First-principles data

According to a collision-limit estimate on CCSD(T)//PBE0-D3(BJ), the gas-phase reaction Sn(SiH3)4 → Sn(SiH3)3 + SiH3 (remark: not checked against measurements) has a log₁₀ of the upper-bound high-pressure-limit rate coefficient in s⁻¹ at 200 °C of -10.2, a log₁₀ of the upper-bound high-pressure-limit rate coefficient in s⁻¹ at 300 °C of -5.1 and a log₁₀ of the upper-bound high-pressure-limit rate coefficient in s⁻¹ at 400 °C of -1.5.
According to a collision-limit estimate on CCSD(T)//PBE0-D3(BJ), the gas-phase reaction Hf(OEt)4 → Hf(OEt)3 + OEt (remark: not checked against measurements) has a log₁₀ of the upper-bound high-pressure-limit rate coefficient in s⁻¹ at 200 °C of -35.3, a log₁₀ of the upper-bound high-pressure-limit rate coefficient in s⁻¹ at 300 °C of -25.6 and a log₁₀ of the upper-bound high-pressure-limit rate coefficient in s⁻¹ at 400 °C of -18.8.
At the a collision-limit estimate on ωB97M-V//PBE0-D3(BJ) level, the gas-phase reaction ReF6 → ReF5 + F (remark: not checked against measurements; spin-orbit coupling is treated only roughly) shows a log₁₀ of the upper-bound high-pressure-limit rate coefficient in s⁻¹ at 200 °C of -22.8, a log₁₀ of the upper-bound high-pressure-limit rate coefficient in s⁻¹ at 300 °C of -15.7 and a log₁₀ of the upper-bound high-pressure-limit rate coefficient in s⁻¹ at 400 °C of -10.8.
According to a collision-limit estimate on PBE0-D3(BJ), the gas-phase reaction Al(CH2SiMe3)Cl2 → AlCl2 + CH2SiMe3 (remark: not checked against measurements) has a log₁₀ of the upper-bound high-pressure-limit rate coefficient in s⁻¹ at 200 °C of -18.2, a log₁₀ of the upper-bound high-pressure-limit rate coefficient in s⁻¹ at 300 °C of -11.5 and a log₁₀ of the upper-bound high-pressure-limit rate coefficient in s⁻¹ at 400 °C of -6.8.
At the a collision-limit estimate on ωB97M-V//PBE0-D3(BJ) level, the gas-phase reaction HfCp2(NH2)2 → HfCp2(NH2) + NH2 (remark: not checked against measurements) shows a log₁₀ of the upper-bound high-pressure-limit rate coefficient in s⁻¹ at 200 °C of -22.0, a log₁₀ of the upper-bound high-pressure-limit rate coefficient in s⁻¹ at 300 °C of -15.1 and a log₁₀ of the upper-bound high-pressure-limit rate coefficient in s⁻¹ at 400 °C of -10.2.
At the a collision-limit estimate on r2SCAN-D4//PBE0-D3(BJ) level, the gas-phase reaction SiF(NMe2)3 → SiF(NMe2)2 + NMe2 (remark: not checked against measurements) shows a log₁₀ of the upper-bound high-pressure-limit rate coefficient in s⁻¹ at 200 °C of -22.0, a log₁₀ of the upper-bound high-pressure-limit rate coefficient in s⁻¹ at 300 °C of -14.6 and a log₁₀ of the upper-bound high-pressure-limit rate coefficient in s⁻¹ at 400 °C of -9.4.
According to a collision-limit estimate on PBE0-D3(BJ), the gas-phase reaction BCl2(StBu) → BCl2 + StBu (remark: not checked against measurements) has a log₁₀ of the upper-bound high-pressure-limit rate coefficient in s⁻¹ at 200 °C of -26.8, a log₁₀ of the upper-bound high-pressure-limit rate coefficient in s⁻¹ at 300 °C of -18.7 and a log₁₀ of the upper-bound high-pressure-limit rate coefficient in s⁻¹ at 400 °C of -13.0.
According to a collision-limit estimate on PBE0-D3(BJ), the gas-phase reaction InEtCl2 → InCl2 + Et (remark: not checked against measurements) has a log₁₀ of the upper-bound high-pressure-limit rate coefficient in s⁻¹ at 200 °C of -6.3, a log₁₀ of the upper-bound high-pressure-limit rate coefficient in s⁻¹ at 300 °C of -1.8 and a log₁₀ of the upper-bound high-pressure-limit rate coefficient in s⁻¹ at 400 °C of 1.4.
According to a collision-limit estimate on ωB97M(2)//PBE0-D3(BJ), the gas-phase reaction WOBr4 → WOBr3 + Br (remark: not checked against measurements) has a log₁₀ of the upper-bound high-pressure-limit rate coefficient in s⁻¹ at 200 °C of -5.2, a log₁₀ of the upper-bound high-pressure-limit rate coefficient in s⁻¹ at 300 °C of -1.2 and a log₁₀ of the upper-bound high-pressure-limit rate coefficient in s⁻¹ at 400 °C of 1.6.
At the a collision-limit estimate on CCSD(T)//PBE0-D3(BJ) level, the gas-phase reaction GeMe(OMe)3 → GeMe(OMe)2 + OMe (remark: not checked against measurements) shows a log₁₀ of the upper-bound high-pressure-limit rate coefficient in s⁻¹ at 200 °C of -24.8, a log₁₀ of the upper-bound high-pressure-limit rate coefficient in s⁻¹ at 300 °C of -17.1 and a log₁₀ of the upper-bound high-pressure-limit rate coefficient in s⁻¹ at 400 °C of -11.7.
At the a collision-limit estimate on r2SCAN-D4//PBE0-D3(BJ) level, the gas-phase reaction [GaCl2(OMe)]2 → 2 GaCl2(OMe) (remark: not checked against measurements) shows a log₁₀ of the upper-bound high-pressure-limit rate coefficient in s⁻¹ at 200 °C of -3.9, a log₁₀ of the upper-bound high-pressure-limit rate coefficient in s⁻¹ at 300 °C of 0.3 and a log₁₀ of the upper-bound high-pressure-limit rate coefficient in s⁻¹ at 400 °C of 3.3.
At the a collision-limit estimate on ωB97M(2)//PBE0-D3(BJ) level, the gas-phase reaction TaF5(NCMe) → TaF5 + MeCN (NCMe: acetonitrile) (remark: not checked against measurements) shows a log₁₀ of the upper-bound high-pressure-limit rate coefficient in s⁻¹ at 200 °C of 7.2, a log₁₀ of the upper-bound high-pressure-limit rate coefficient in s⁻¹ at 300 °C of 9.0 and a log₁₀ of the upper-bound high-pressure-limit rate coefficient in s⁻¹ at 400 °C of 10.3.
At the a collision-limit estimate on ωB97M-V//PBE0-D3(BJ) level, the gas-phase reaction ScCp2(SiMe3) → ScCp2 + SiMe3 (remark: not checked against measurements) shows a log₁₀ of the upper-bound high-pressure-limit rate coefficient in s⁻¹ at 200 °C of -4.7, a log₁₀ of the upper-bound high-pressure-limit rate coefficient in s⁻¹ at 300 °C of -0.5 and a log₁₀ of the upper-bound high-pressure-limit rate coefficient in s⁻¹ at 400 °C of 2.5.
According to a collision-limit estimate on ωB97M(2)//PBE0-D3(BJ), the gas-phase reaction MoCl(NMe2)4 → Mo(NMe2)4 + Cl (remark: not checked against measurements; the functionals disagree widely) has a log₁₀ of the upper-bound high-pressure-limit rate coefficient in s⁻¹ at 200 °C of -16.4, a log₁₀ of the upper-bound high-pressure-limit rate coefficient in s⁻¹ at 300 °C of -10.9 and a log₁₀ of the upper-bound high-pressure-limit rate coefficient in s⁻¹ at 400 °C of -7.0.
According to a collision-limit estimate on ωB97M(2)//PBE0-D3(BJ), the gas-phase reaction CdMe2 → CdMe + Me (remark: not checked against measurements) has a log₁₀ of the upper-bound high-pressure-limit rate coefficient in s⁻¹ at 200 °C of -11.3, a log₁₀ of the upper-bound high-pressure-limit rate coefficient in s⁻¹ at 300 °C of -6.2 and a log₁₀ of the upper-bound high-pressure-limit rate coefficient in s⁻¹ at 400 °C of -2.5.
At the a collision-limit estimate on CCSD(T)//PBE0-D3(BJ) level, the gas-phase reaction W(C2Me2)(CO)5 → W(CO)5 + butyne (C2Me2: 2-butyne, butyne: 2-butyne) (remark: not checked against measurements) shows a log₁₀ of the upper-bound high-pressure-limit rate coefficient in s⁻¹ at 200 °C of 3.6, a log₁₀ of the upper-bound high-pressure-limit rate coefficient in s⁻¹ at 300 °C of 6.1 and a log₁₀ of the upper-bound high-pressure-limit rate coefficient in s⁻¹ at 400 °C of 7.8.